Computed values

1. Chevrel-phase CuMo6Se8: r²SCAN ρ 6.84 g/cm³, decomposition energy ΔEd (compound minus competing phases) 62 meV/atom, cohesion energy 4.39 eV/atom, DOS at the Fermi level 0.65 per eV per atom
2. (S3Br3)(AsF6) (P1): r2SCAN+D4 ρ 3.22 g/cm³, decomposition energy ΔEd (compound minus competing phases) 12 meV/atom